First-principles data

Compound	Case	Method	Remark	Total-energy difference relative to the preferred form with 1 site symmetry [eV]	Average distance from Si to its nearest neighbors [angstrom]	Shortest distance from Si to an atom in its first coordination shell [angstrom]	Maximum nearest-neighbor (NN) distance d_max of Si [angstrom]	Deviation of the silicon position from the ideal site [angstrom]
Zn2SnO4 (P4122) with 12.5% Si substitution for Zn (3.1×10²¹ cm⁻³)	periodic array of neutral dopants, site beside 4 O, at the undoped r2SCAN lattice, lowest competing form, site symmetry 2	r²SCAN	not checked against measurements	0.35	1.659	1.655	1.662	0.04